First-principles data

amorphous InGaZnO_x (In/Ga/Zn molar ratio 2/1/1), O atom (bonded to 2 In and 1 Ga; 3.68 Å from the defect) at interstitial H (charge -1; as H on metal; nearest metals In at 1.8 Å, Ga at 2.6 Å, Zn at 2.7 Å, Zn at 2.7 Å and In at 2.7 Å) by HSE06 on r2SCAN geometries (remark: such values missed their lab check; a learned potential made the glass; usually not the lowest form at this charge; includes a lasting rearrangement of the glass) => quadrupole coupling C_Q of ¹⁷O 5.26 MHz